Simulation summary

[r2SCAN meta-GGA] Ho4CSe3 (Cmmm), (010) surface: surface energy = 0.7 J/m2
[Boltzmann equation in r2SCAN+U] Rb2Ni2Cr3O12 (P213, #198), temperature: 300: mean width of the phonons, as a share of their frequency, in r2SCAN+U at 300 K = 7.6 %, share of the lattice thermal conductivity that is tunnelling between modes in r2SCAN+U at 300 K = 67 %